Simulation summary

When monoclinic Y2CoGe3 (#8) is calculated with DFT (r2SCAN), the electron-phonon interaction constant lambda is 0.645 and the average distance an electron travels between collisions at room temperature is 2.541 nm.
When A15 Mo3Sn (#223) is calculated with DFT (PBEsol), the electron-phonon interaction constant lambda is 0.444 and the average distance an electron travels between collisions at room temperature is 5.840 nm.
When orthorhombic CaInAuAl (#36) is calculated with DFT (r2SCAN), the electron-phonon interaction constant lambda is 0.311 and the average distance an electron travels between collisions at room temperature is 13.79 nm.
When orthorhombic LaGaAl (#38) is calculated with DFT (PBEsol), the electron-phonon interaction constant lambda is 0.496 and the average distance an electron travels between collisions at room temperature is 4.471 nm.
We ran DFT (PBEsol) on NbVN2 (Imm2) (+2.4% uniaxial strain along [001]) (remark: doubtful) and found that its electron-phonon interaction constant lambda is 0.095 and its average distance an electron travels between collisions at room temperature is 19.12 nm.
We ran DFT (PBEsol) on tetragonal Hf2Ge (#140) (+1.5% uniaxial strain parallel to [100]) and found that its electron-phonon interaction constant lambda is 0.266 and its average distance an electron travels between collisions at room temperature is 8.957 nm.
When trigonal Ga2AlN2P (#156) ((11-20) biaxial strain, ε = +1%) is calculated with DFT (r2SCAN) (remark: doubtful), the electron-phonon interaction constant lambda is 0.163 and the average distance an electron travels between collisions at room temperature is 41.10 nm.
We ran DFT (r2SCAN) on orthorhombic NbZr3Ga2 (#42) and found that its electron-phonon interaction constant lambda is 0.449 and its average distance an electron travels between collisions at room temperature is 3.786 nm.